First-principles data

* PbSb2O6-type CaSb2O6 (P-31m, no. 162), N-for-O substitution, 16.7% N: HSE06+D4 calculated widest gap near the Fermi level 2.954 eV, calculated gap between filled and empty levels 2.954 eV, net spin moment of the cell 1 μB, largest spin moment on one atom 0.714 μB [experiment: undoped CaSb2O6 (layered structure, P-31m): band gap = 3.6 eV]
* WTaN2 (Pmm2, no. 25), neutral H in an interstitial position, 24-atom cell, from the pure elements: AM05 (remark: doubtful: it includes the strain energy of another functional's geometry) formation energy 1.3 eV